compound; case; method; remark; result
amorphous 1:3:2 indium-gallium-zinc oxide; O atom (bonded to 1 In, 1 Ga and 1 Zn at 1.83 to 2.13 Å), quenched, defect-free, sample ID 7; r2SCAN; "such values missed their lab check; a learned potential made the glass"; "¹⁷O NMR quadrupolar coupling parameter C_Q 4.76 MHz; electric field gradient asymmetry parameter 0.87"
a-InGaZnO4 (low density, 5.24 g/cc); "O atom (bonded to 2 In, 1 Ga and 1 Zn; 3.85 Å from the defect) at an O vacancy (charge +2; the missing O was bonded to 1 In, 1 Ga and 1 Zn; nearest metals In at 2.5 Å, Zn at 2.7 Å, Ga at 2.8 Å, Zn at 3.0 Å and In at 3.1 Å)"; LAK on r²SCAN geometries; "such values missed their lab check; a learned potential made the glass; the sign means little, as η is near 1"; ¹⁷O NMR quadrupolar coupling parameter C_Q 2.43 MHz